{"compound": "monoclinic C20H14N2O2", "space_group": "#14", "method": "r2SCAN+rVV10", "number of 2p electrons per carbon atom in filled states": 2.7, "centroid of the occupied C 2p PDOS (E_VBM = 0) [eV]": -5.51, "number of 1s electrons per hydrogen atom in filled states": 0.6, "centroid of the occupied H 1s PDOS (E_VBM = 0) [eV]": -6.66, "number of 2p electrons per oxygen atom in filled states": 4.6, "centroid of the occupied O 2p PDOS (E_VBM = 0) [eV]": -5.76}
{"compound": "Cs2NpBr5Cl", "space_group": "I4mm", "method": "r2SCAN+rVV10", "ab-plane hole mass [m0]": 27, "hole effective mass along c [m0]": 16}
{"compound": "monoclinic Li2In2SiS6", "space_group": "#9", "method": "r²SCAN", "electron effective mass at 9° from the normal to the ab plane [m0]": 0.39, "electron effective mass at 9° from the a axis [m0]": 0.46, "effective electron mass in the b direction [m0]": 0.50}
{"compound": "NaLiTeCl6", "space_group": "P-31c", "method": "r2SCAN+rVV10", "number of 5s electrons per tellurium atom in filled states": 2.0, "centroid of the occupied Te 5s PDOS (E_VBM = 0) [eV]": -10.26, "number of 5p electrons per tellurium atom in filled states": 2.6, "number of 3p electrons per chlorine atom in filled states": 5.5, "centroid of the occupied Cl 3p PDOS (E_VBM = 0) [eV]": -1.87}
{"compound": "orthorhombic KPrF4", "space_group": "#62", "method": "r²SCAN", "CBM effective mass [m0]": 1.60}
{"compound": "CrIrPt", "space_group": "I4mm", "method": "r2SCAN + spin-orbit coupling", "Cr orbital magnetic moment (spin quantization axis along [1 −1 0]) [μ_B]": 0.092, "Pt orbital magnetic moment (spin quantization axis along [1 −1 0]) [μ_B]": 0.004, "Cr orbital magnetic moment (spin quantization axis along [110]) [μ_B]": 0.086, "Pt orbital magnetic moment (spin quantization axis along [110]) [μ_B]": 0.017}
{"compound": "orthorhombic SrNiZr2N4", "space_group": "#63", "method": "r²SCAN", "avg. Bader vol. (Sr) [Å^3]": 16.1, "avg. Bader vol. (Ni) [Å^3]": 9.6, "avg. Bader vol. (Zr) [Å^3]": 11.0, "avg. Bader vol. (N) [Å^3]": 14.0}
{"compound": "tetragonal Cs2CaBr4", "space_group": "#139", "method": "r2SCAN+rVV10", "Cs-site Vzz [×10²¹ V/m²]": -2.14, "EFG asymmetry parameter η at the Cs site": 0.00, "absolute value of the nuclear quadrupole coupling constant of cesium [MHz]": 0.178, "highest Cs NQR frequency [MHz]": 0.038, "Ca-site Vzz [×10²¹ V/m²]": -0.40, "EFG asymmetry parameter η at the Ca site": 0.00}
{"compound": "tetragonal Sr4MnRuO8", "space_group": "#123", "method": "r2SCAN+U", "avg. Bader vol. (Sr) [Å^3]": 16.1, "avg. Bader vol. (Mn) [Å^3]": 6.8, "avg. Bader vol. (Ru) [Å^3]": 9.9, "avg. Bader vol. (O) [Å^3]": 13.2}
{"compound": "tetragonal Ni2AuGa", "space_group": "#123", "method": "r²SCAN", "number of 4p electrons per gallium atom in filled states": 2.4, "occupied Ga 4p band center relative to the Fermi level [eV]": -4.41}
{"compound": "tetragonal Sr2Pt4AuGe3", "space_group": "#115", "method": "r²SCAN", "avg. Bader charge (Sr) [e]": 1.46, "avg. Bader charge (Pt) [e]": -0.90, "avg. Bader charge (Au) [e]": -0.40, "avg. Bader charge (Ge) [e]": 0.36}
{"compound": "Zr2ON2", "space_group": "C2", "method": "r²SCAN", "avg. Bader charge (Zr) [e]": 2.45, "avg. Bader charge (O) [e]": -1.40, "avg. Bader charge (N) [e]": -1.75}